compound; symmetry; system; method; surface energy σ [J/m2]
Ag3VO4 (silver orthovanadate); C2/c; (31-2)-oriented surface; DFT-r2SCAN; 0.49
BaSrCaH4F2; I4mm; (101) surface; DFT-r2SCAN; 0.42
Rh12Th2As7; P-3; (3-2-11)-oriented surface; DFT-r2SCAN; 1.30
GeS; P63mc; (0001) surface; r²SCAN+rVV10; 0.09